{"formula": "dolomite-type MgCdC2O6", "case": "+3.6% shear strain between [1-100] and [0001]", "xc": "WC", "conduction-band effective mass [m_0]": 0.91}
{"formula": "Ge2SSe", "sg": "P21/c", "xc": "DFT-LDA", "conduction-band effective mass [m_0]": 0.20}
{"formula": "Cu2GaAlS4", "sg": "I-4", "xc": "PBE+D3(BJ)", "conduction-band effective mass [m_0]": 0.17}
{"formula": "MgLaLuO4", "sg": "I4mm", "xc": "DFT-LDA", "conduction-band effective mass [m_0]": 0.53}
{"formula": "ZnCdSSe", "sg": "Pm", "case": "+2% uniaxial strain along [010]", "xc": "GLLB-SC", "conduction-band effective mass [m_0]": 0.14}
{"formula": "SrGa2Se4", "sg": "Cccm", "case": "+2.4% biaxial strain in the (010) plane, other dimensions held", "xc": "r2SCAN meta-GGA", "conduction-band effective mass [m_0]": 0.41}
{"formula": "WMoS2Te2", "case": "sheet", "xc": "r2SCAN meta-GGA", "conduction-band effective mass [m_0]": 0.46}
{"formula": "insoluble anhydrite (CaSO4)", "case": "+1.6% uniaxial strain along [100]", "xc": "mBJ", "conduction-band effective mass [m_0]": 2.75}